First-principles data

At the HSE06 on r²SCAN geometries level, an O atom (bonded to 2 In and 1 Zn; 3.21 Å from the defect) at interstitial H (charge -1; as H on metal; nearest metals Ga at 1.6 Å, Zn at 3.1 Å, Zn at 3.2 Å, Ga at 3.2 Å and Zn at 3.3 Å) in low-density non-crystalline InGaZnO₄ (mass density 5.24 g/cm³) (remark: such values missed their lab check; a learned potential made the glass; usually not the lowest form at this charge) shows a quadrupole coupling C_Q of ¹⁷O of 5.31 MHz.
At the RPBE//rev-vdW-DF2 level, the reaction CH3CHOH* → CH2CHOH* + H* on Co(0001) shows an activation barrier from the adsorbed reactant of 0.53 eV.
According to r²SCAN+rVV10, the etch step *Ga + *OH + HF(g) → *Ga-F + H2O(g) (HF turning OH into H2O) on GaAs(110), with one OH on each top Ga and one H on each top As (1.35 nm² cell) (remark: the surface is metastable, as it has a lower form) has a zero-point correction to the activation barrier (from the adsorbed state) of -0.02 eV, a zero-point correction to the transition-state energy (relative to the separated reactants) of 0.07 eV, a zero-point correction to the adsorption energy before reaction of 0.09 eV and a zero-point correction to the reaction energy (from the separated reactants to the separated products) of 0.02 eV.
At the transition-state theory on rev-vdW-DF2//r²SCAN+rVV10 level, the reaction SiH3CH3(g) → SiH2CH3* + H* (dissociative adsorption) at the two atoms of one dimer (bare Si and bare Si) on clean Si(001)-2×1 having a lone antimony atom in the subsurface position just under the site (cell cross-section 2.36 nm² parallel to the surface) (remark: r2SCAN+rVV10 missed its lab check on barriers) shows a log10 of the rate constant of crossing the barrier in s⁻¹ (from the adsorbed state, 800 °C) of 10.4 and a log10 of the rate constant of crossing the barrier in s⁻¹ (from the adsorbed state, 1000 °C) of 10.6.
According to RPBE, Au on Co's site in B20 CoSi in P213 (remark: not checked against measurements) has a relaxation volume of 9.9 Å³, a slope of the formation energy with tensile biaxial strain in the (001) plane of -156 meV/% and a slope of the formation energy with tensile strain under uniaxial stress along [100] of -56 meV/%.
According to ωB97M(2)//PBE0-D3(BJ), the gas-phase reaction Mo(NtBu)2(StBu)2 → Mo(NtBu)2(SH)(StBu) + Me2C=CH2 (remark: not checked against measurements) has a reaction enthalpy at 298 K of 85.8 kJ/mol.
At the PBEsol level, epsilon-Ti₂N in P4₂/mnm (structure optimized with r2SCAN) shows a ballistic conductance per area (across the (001) plane) of 0.812 ×10¹⁵ S/m², a ballistic conductance per area (across the (100) plane) of 0.447 ×10¹⁵ S/m², a ballistic conductance per area (across the (110) plane) of 0.443 ×10¹⁵ S/m², a ballistic conductance per area (across the (101) plane) of 0.737 ×10¹⁵ S/m² and a ballistic conductance per area (across the (111) plane) of 0.691 ×10¹⁵ S/m².
According to ωB97X-D3(BJ), gaseous NHSiMe3⁻ (singlet, anion of: trimethylsilylaminyl radical) has a zero-point energy of 3.335 eV.
According to r²SCAN, an N vacancy close to the SiO₂/GaN interface for the two polar orientations of GaN (1.3 Å into the GaN from interface 1, the Ga face, (0001), of GaN against SiO2, total charge +2, reaction: H in the N vacancy → the vacancy + H on a nearby anion) (remark: one path at one site in one model; only H's modes are counted; not checked against measurements) has a zero-point correction to the forward barrier (with hydrogen) of -0.041 eV, a zero-point correction to the forward barrier (with deuterium) of -0.029 eV, a zero-point correction to the reverse barrier (with hydrogen) of -0.187 eV, a zero-point correction to the reverse barrier (with deuterium) of -0.132 eV, a zero-point correction to the reaction energy (with hydrogen) of 0.146 eV and a zero-point correction to the reaction energy (with deuterium) of 0.104 eV.
According to detailed balance with unit sticking on RPBE//rev-vdW-DF2, SiH₂Cl₂(ads) on the mixed Sc–Si termination of ScSi(010) (unit cell edges c < a < b) (remark: the same calculation in rev-vdW-DF2 missed its lab check on binding energies; some starts fell apart, so it may be short-lived) has a log10 of the desorption rate constant in s⁻¹ (200 °C) of -0.3, a log10 of the desorption rate constant in s⁻¹ (300 °C) of 2.5 and a log10 of the desorption rate constant in s⁻¹ (400 °C) of 4.4.
At the r²SCAN ΔSCF on r²SCAN+rVV10 geometries level, a Xe atom (bonded to Ir of the surface) of reacted XeF2 (split into Xe (on Ir) and 2 × F (on Ir)) on pristine iridium (111) substrate (surface coverage 0.98 nm⁻²) (remark: its lab check passed, but had no case like this; other products may be lower) shows a core-level Xe 3d5/2 binding energy (from the Fermi level, calibrated to one measured line) of 669.07 eV.
According to LAK on r²SCAN geometries, an In atom (neighbours O at 2.01, 2.11, 2.12, 2.14 and 2.21 Å; nearest metal In at 3.15 Å; 5.15 Å from the defect) at an O vacancy (charge +1; the missing O was bonded to 1 In and 2 Zn; nearest metals Zn at 1.8 Å, In at 2.0 Å, Zn at 2.3 Å, In at 3.1 Å and In at 3.6 Å) in amorphous In-Zn oxide (In:Zn = 5:1) (remark: a learned potential made the glass; it may ionize in a larger cell; this form is never the stable one in HSE06) has a net s spin on the atom (in its PAW sphere) of 0.002 electrons, a net p spin on the atom (in its PAW sphere) of 0.002 electrons and a net d spin on the atom (in its PAW sphere) of 0.001 electrons.
At the r²SCAN+rVV10 level, initially bare Al(110), after adsorbing 8.9 H per nm² (0.90 nm² cell) (remark: a rebuilt layer, which a real surface needn't reach; from a provisional projection) shows a mean ICOHP of the intact back bonds to Al before the modification (lifted surface Al bonded to 5 H of the added atoms) of -2.68 eV and a mean ICOHP of the intact back bonds to Al after the modification (lifted surface Al bonded to 5 H of the added atoms) of -0.82 eV.
According to optB88-vdW//r²SCAN+rVV10, the reaction WOCl4 → WOCl3* + Cl* (with one of the surface's O pulled off it and onto the W in the product's settled form) on amorphous Al₂O₃ with 7.2×10¹⁴ OH/cm² (cell footprint 1.11 nm²) (remark: not checked against measurements; one patch of a glass that a learned potential made; other bonds change too; the slab has a lower form) has a reaction energy (from the separated reactants to the adsorbed products, with the surface annealed) of -2.11 eV.
According to ωB97M-V/SMD//B3LYP-D4, Si-Ge bond oxidation by H₂O₂ + H₃O⁺ (aqueous, Si(GeH₃)(OH)₂-GeH₃ cluster as a model for SiGe) (3 additional explicit water molecules, 1 M preassociated etchant, stepwise oxidation) (remark: this method missed its lab check; the change with temperature is unreliable; ωB97M-V's barriers for Ge and SiGe are far above those from measured etch rates) has a Gibbs energy barrier at 80 °C (largest rise from the reactants or any minimum reached first) of 90.9 kJ/mol and a log10 of the Eyring rate per bond in s⁻¹ (80 °C, 1 mol/L of preassociated etchant) of -0.6.
According to CCSD(T)//PBE0-D3(BJ), the gas-phase reaction BCl2(NMe2) → BCl(NMe2) + Cl (remark: not checked against measurements) has a bond dissociation enthalpy at 298 K of 495.3 kJ/mol.
At the B2GP-PLYP-D3(BJ)//ωB97X-D3(BJ) level, the gas-phase ion-pair formation e⁻ + WF3(OH) → WF2(OH)⁺ + F⁻ + e⁻ (remark: not checked against measurements; a ground state's spin is unsure) shows a thermochemical threshold energy at 0 K of 9.82 eV.
According to r²SCAN+rVV10, one Sn atom on a perfect, vacancy-free 1T-HfS₂ ML sheet (freestanding) (as-landed position, N_sheet = 48 with PBC) (remark: the spin state depends on the k-mesh) has a highest filled level relative to the vacuum (on the atom's side) of -4.65 eV and a lowest empty level relative to the vacuum (on the atom's side) of -4.56 eV.
At the LDA level, Mn at the (10-11)[1-210] symmetric tilt grain boundary in hcp Ru (substituting for Ru, 2.53 solute atoms per nm²) (remark: the functionals differ on the solute's moment) shows a magnetic moment of the Mn solute of 0.36 μB.
According to r²SCAN+rVV10, a suspended 5-cation-layer-thick membrane cut parallel to the (110) plane of polar orthorhombic HfO₂ (Pmn2_1) (orientation given for a 3.4 × 5.1 × 3.8 Å bulk cell, each surface carrying 2 adsorbed H₂O per 47 Å²) (remark: not checked against measurements; sensitive to the arrangement of H) has a magnitude of the difference between its faces' vacuum levels of 0.03 eV and a change in ionisation energy from the bare film (from the bulk band edge, mean of both faces) of -0.35 eV.
According to r²SCAN, fluorine incorporated in place of oxygen in an amorphous oxide of In, Ga and Zn in the atomic ratio 5:1:3 (Fermi energy at the conduction band edge, ½F₂ and ½O₂ reference states, O site formerly bound to Ga (1.79 Å), Zn (1.88 Å), In (2.10 Å)) (remark: a learned potential made the glass; not checked against measurements; one site in one model; in a larger cell the conduction band may take its electrons; includes a lasting rearrangement of the glass) has a formation energy (charge -1) of 1.06 eV.
At the ωB97M-V//ωB97X-D3(BJ) level, the dissociation of AsFCl⁻ into AsF⁻ and Cl in the gas phase (remark: not checked against measurements) shows a dissociation energy at 0 K of 3.77 eV.
According to r²SCAN with spin–orbit coupling, NiBi₃ in Pnma (after r2SCAN structural relaxation, unit cell with b < a < c) (remark: without dispersion, so weakly bound layers or chains may lie too far apart) has a mean Fermi velocity of 4.29 ×10⁵ m/s.
At the rev-vdW-DF2 level, Ru(acac)(CO) adsorbed on Al-terminated RuAl(100) (acac: acetylacetonate) shows a net Bader charge on the adsorbate of -3.01 e, a work function change on adsorption (one adsorbate per 1.61 nm²) of 0.44 eV and a highest harmonic wavenumber of the adsorbate of 3063 cm-1.